Calculated properties

Boltzmann equation in PET-MAD, on a structure that the potential relaxed and DFT didn't run on ZnSe in F-43m, temperature: 300 finished: mean lattice thermal conductivity at 300 K by the Boltzmann equation in a learned potential = 21.61 W/(m K), lattice thermal conductivity in its best direction at 300 K by the Boltzmann equation in a learned potential = 21.61 W/(m K), lattice thermal conductivity in its worst direction at 300 K by the Boltzmann equation in a learned potential = 21.61 W/(m K), ratio of the best direction's lattice thermal conductivity to the worst's at 300 K by the Boltzmann equation in a learned potential = 1.00, mean lattice thermal conductivity with one isotope of each element at 300 K by the Boltzmann equation in a learned potential = 22.99 W/(m K), mean width of the phonons, as a share of their frequency, at 300 K by the Boltzmann equation in a learned potential = 0.89 %; vs experiment: thermal conductivity = 18 W/(m K) (polycrystal, CVD)